formula & space group & case & method & remark & result \\
\hline
amorphous In2O3 & - & O atom (bonded to 4 In at 2.12 to 2.35 Å), defect-free, quenched sample 7 & LAK on r2SCAN geometries & such values missed their lab check; a learned potential made the glass & quadrupole coupling C_Q of ¹⁷O 1.04 MHz \\
second intermediate in the aqueous cleavage of the Si-P bond of SiH2(OH)-PH2 (a cluster model of phosphorus-doped silicon) by HF with H3O⁺ & - & 3 further explicit waters, etchant at 1 mol/L, its parts already together, associative path; at this point: adduct & B3LYP-D4/C-PCM & - & Si-P distance (bond to the leaving group) 2.344 Å; Si-F distance (new bond) 1.706 Å; angle between the new bond and the bond to the leaving group 86 degrees \\
pre-reactive complex for gas-phase ligand exchange between MoOCl$_{3}$ and Al(C$_{2}$H$_{5}$)$_{3}$ to form MoO(C$_{2}$H$_{5}$)Cl$_{2}$ and Al(C$_{2}$H$_{5}$)$_{2}$Cl & - & 2S+1 = 2 & ωB97X-D3(BJ) & - & entropy at 298 K and 1 bar relative to the separated reactants -192.3 J/(mol K); Mo-H distance (additional bond between the two reactants) 2.19 Å; Mo-H Mayer bond order (additional bond between the two reactants) 0.12; O-Al distance (additional bond between the two reactants) 2.11 Å; O-Al Mayer bond order (additional bond between the two reactants) 0.28; total Hirshfeld charge on the first reactant's atoms 0.13 e \\
a shorted capacitor of polar (Pca21) Hf0.5Zr0.5O2 (001) between CoSi2(110) electrodes & - & 8 cation planes thick, ordered alloy, fluorite-type CoSi2 strained to fit the film, abrupt single-domain model, polarization counted from cubic fluorite & PBEsol with a finer k-mesh on r2SCAN+rVV10 geometries & the same calculation in r2SCAN+rVV10 missed its lab check; includes any change in the interface's bonding & change in the electron barrier on polarization switching (pointing away from the electrode minus toward it) -0.41 eV \\
Zn vacancy with added 2 H near the interface of amorphous Al2O3 on ZnO(11-20) & - & d$_{int}$ = 2.3 Å (in ZnO, from interface #1) & HSE06 & one site in one model & net spin moment (charge state 0) 0.00 μB \\
bare RuAl(110) & - & surface Ru atom (bonded to 6 Al and 4 Ru, and to 2 C of the adsorbate; 0.2 Å above the adsorbate-free surface's top heavy atom) beside intact adsorbed CoCp2, coverage 1.00 per nm² & RPBE ΔSCF on r2SCAN+rVV10 geometries & its lab check passed, but had no case like this; partly dissociated, with a bond stretched by over 18%; may be in another magnetic state; its calibration, in a metal, may not carry over; at best metastable, as a reacted form is lower & core-level Ru 3d5/2 binding energy (from the Fermi level, calibrated to one measured line) 279.03 eV \\
magnesium oxide & No. 225 & Pb$_{Mg}$, spin magnetic moments of 0 and 1 μB in charge states +2 and +1, respectively & HISS & such values missed their lab check & emission width at 0 K (electron capture at charge +2) 0.89 eV; emission width at 0 K (hole capture at charge +1) 0.81 eV \\
bare Cu(100) & - & ordered monolayer of the carboxylic acid C12H22O2 (R-COOH → RCOO* + ½ H2, R = undec-10-enyl), 5.26 molecules per nm², 2 per cell & BEEF-vdW on rev-vdW-DF2 geometries & this kind of calculation missed its lab check; such changes were mostly too negative & change in work function on coating -0.38 eV \\
free-standing Hf$_{0.5}$Zr$_{0.5}$O$_{2}$ slab (parent phase: polar orthorhombic Pca21, orientation: (101), cation layers: 8) & - & peroxide-forming O adatoms at a coverage of 1 per 37 Å² on each side, polar axis along [001], Hf and Zr on alternating planes & r2SCAN on r2SCAN+rVV10 geometries & not checked against measurements; it may have no barrier to the lower form; only metastable & vacuum level at the polarization's positive face minus that at its negative face -2.22 eV \\
H interstitial near the interfaces of a ZrO$_{2}$/SiO$_{2}$/Si(001) gate stack & - & d = 0.7 Å into a-SiO$_{2}$ from the first SiO$_{2}$/ZrO$_{2}$ interface (interface 2), 1×O in the +1 state, 1×Zr in the -1 state & TASK & one site in one model; the H stays a proton, with its electrons on the stack's own atoms; its depth differs with its charge; the same calculation in HSE06 missed its lab check & effective correlation energy U (charge 0) -4.71 eV \\
Si substituting for Ti at the coincidence interface of C54 TiSi2(001) with N-terminated wurtzite AlN(000-1) & - & one antisite atom per 0.79 nm², matched at 4:9 surface cells, rotated by 0.1°, AlN strained by 2.5% and 1.9%, with a the shortest axis and c the longest & RPBE & the same calculation in r2SCAN missed its lab check; an idealized interface, with no sites tried inside the AlN; the fracture surfaces are metastable; may depend strongly on the coverage; the conductor would break within itself first & Rice-Wang change in the work of separation per antisite atom (negative if embrittling) (antisite atom on the TiSi2 fracture surface) -1.38 eV \\
amorphous In-Ga-Zn oxide (In:Ga:Zn = 2:3:1) & - & Ga atom (bonded to 4 O at 1.81 to 1.87 Å) (the highest in coupling of 3 such), defect-free, quenched sample 7 & r2SCAN with semicore states & such values missed their lab check; a learned potential made the glass & quadrupole coupling C_Q of ⁷¹Ga 15.8 MHz \\